Formula  System  Functional  Remark  Result
H-terminated Si(110) except at the reaction site  reaction Si3H8(g) → SiH(SiH3)2* + H* (dissociative adsorption) at two bonded surface atoms (bare Si and bare Si), cell cross-section 1.25 nm² parallel to the surface  transition-state theory on rev-vdW-DF2//r2SCAN+rVV10  r2SCAN+rVV10 missed its lab check on barriers  log₁₀ of the first-order rate constant for reaction from the adsorbed state, in s⁻¹, at 800 °C 10.8; log₁₀ of the first-order rate constant for reaction from the adsorbed state, in s⁻¹, at 1000 °C 11.1
amorphous In-Ga-Zn oxide (In:Ga:Zn = 2:1:1)  O atom (bonded to 1 In, 1 Ga and 1 Zn; 2.99 Å from the defect) at an O vacancy (charge +2; the missing O was bonded to 1 In, 1 Ga and 2 Zn; nearest metals Zn at 1.9 Å, In at 2.4 Å, Zn at 2.8 Å, Ga at 2.8 Å and Ga at 3.6 Å)  r²SCAN  not checked against measurements; a learned potential made the glass; includes a lasting rearrangement of the glass; without the cell's charged background, about 0.2 eV higher per unit of positive charge; with the core hole its sign may differ  initial-state contribution to the O 1s binding energy shift from the average over O atoms in the defect-free film 0.07 eV; O 1s BE shift (initial state only, same atom, defective minus pristine) 0.14 eV
clean Ru(0001)  trichloro(cyclopentadienyl)hafnium adsorbed on a full inhibitor layer of butanethiol (bound by BuSH → C4H9S* + ½ H2; 5.7 per nm²), A = 1.57 nm², P = 10 Pa  transition-state theory on r2SCAN+rVV10  not checked against measurements; with estimated vibrations  log10 of the equilibrium fractional coverage of the molecular (non-dissociated) precursor state at 250 °C, ignoring its reactions -10.3
amorphous In-Zn mixed oxide with a molar In-to-Zn ratio of 5:1  12 Zn atoms, defect-free, melt-quenched sample 1  r²SCAN  not checked against measurements; a learned potential made the glass  mean Zn 1s core-level binding-energy shift in the initial-state approximation for the 8 sites bonded to 4 O, with respect to the mean of all Zn sites 0.07 eV; mean Zn 1s core-level binding-energy shift in the initial-state approximation for the 4 sites bonded to 5 O, with respect to the mean of all Zn sites -0.13 eV